rev-vdW-DF2//r²SCAN+rVV10 gives the reaction HF(g) → F(surface) + 1/2 H2(g) on F-covered GaN(10-10) at a coverage of 2.0 F atoms/nm², starting from the clean surface (0.99 nm² cell) (remark: not checked against measurements) an average reaction energy from zero to this coverage of -0.08 eV.
transition-state theory with Eckart tunneling on ωB97M-V//ωB97X-D3(BJ) gives the protolysis reaction Ga(CH$_3$)$_3$(g) + HN(CH$_3$)$_2$(g) → Ga(N(CH$_3$)$_2$)(CH$_3$)$_2$(g) + CH$_4$(g) (remark: this method missed its lab check on rates) a base-10 logarithm of the limiting high-pressure rate constant k$_∞$ in cm³ molecule⁻¹ s⁻¹ at 100 °C of -22.3, a base-10 logarithm of the limiting high-pressure rate constant k$_∞$ in cm³ molecule⁻¹ s⁻¹ at 200 °C of -20.8, a base-10 logarithm of the limiting high-pressure rate constant k$_∞$ in cm³ molecule⁻¹ s⁻¹ at 300 °C of -19.7 and a base-10 logarithm of the limiting high-pressure rate constant k$_∞$ in cm³ molecule⁻¹ s⁻¹ at 400 °C of -18.9.
binary-encounter-Bethe (BEB) theory on G0W0 levels//ωB97X-D3(BJ) predicts that gaseous SnCl2(NMe3) (name: dichloro(trimethylamine)tin) (remark: not checked against measurements) has an incident electron energy at maximum ionization cross section of 67 eV.
rev-vdW-DF2 gives the reaction Si2H6* → 2 SiH3* on Ru(10-15) precovered with 8.9 O per nm² (1.35 nm² cell) (remark: this method missed its lab check on clean surfaces' barriers; it may split as it lands; the layer rearranges into a higher form than its reference, and a lower one may exist; the search may have missed a lower arrangement of the layer) an activation barrier relative to the adsorbed reactant of 0.49 eV.
ωB97M-V//r²SCAN+rVV10 gives the ligand transfer F* + SiCl3(CH3) → Cl* + SiFCl2(CH3), which hands Cl to a top Zr atom (originally bonded to 6 F) on (-111) surface of β-ZrF$_4$ (1.80 nm² cell) (remark: not checked against measurements) a binding energy of the reactant on the surface before reaction (negative if bound) of -0.64 eV, a ΔE$_{rxn}$ (separated reactants → separated products) of -0.21 eV, a final-state energy before desorption, relative to the separated reactants of -0.87 eV and a product desorption energy of 0.66 eV.
r²SCAN gives an O atom (bonded to 2 In and 2 Ga; 2.65 Å from the defect) at an O vacancy with one H 3.1 Å away (charge -1; as H on metal; the missing O was bonded to 3 Ga; the metals nearest to the vacant site are Ga at 1.6 Å, Ga at 2.3 Å, Ga at 2.6 Å, Ga at 3.0 Å and Zn at 3.2 Å) in amorphous oxide with a metal composition of In:Ga:Zn = 1:4:1 (remark: such values missed their lab check; a learned potential made the glass; it may ionize in a larger cell; metals trap two of the electrons, and in HSE06 such forms are almost never as stable as charge +1; includes a lasting rearrangement of the glass) a ¹⁷O quadrupolar coupling constant C_Q of 2.54 MHz and a quadrupolar asymmetry parameter η$_Q$ of 0.79.
r²SCAN predicts that migration of the Rh interstitial in V$_2$AlC [P6$_3$/mmc] (remark: not checked against measurements) has a migration energy in the (001) plane of 0.26 eV and a formation energy of the highest transition state for Rh migration, referenced to bulk Rh of 2.32 eV.
harmonic transition-state theory on RPBE//rev-vdW-DF2 gives the reaction AlH3(N(CH3)3)* → AlH3* + N(CH3)3* on Al/Ir-terminated IrAl(110) precovered with 2.9 CH2CHCH2 per nm² (1.02 nm² cell) (remark: the barrier may be far too high, as the path may not begin at the reactant's lowest pose; only an estimate, as no saddle converged; may be too fast, as any rise to the separated fragments isn't counted) a base-10 logarithm of the reaction probability per incident gas molecule at 300 °C, if not blocked by the layer of 0.0.